Ga1 Na1 O2 (010) surface (Pna2₁, orthorhombic), thickness t = 10.8 Å by r2SCAN => VBM depth below vacuum 6.01 eV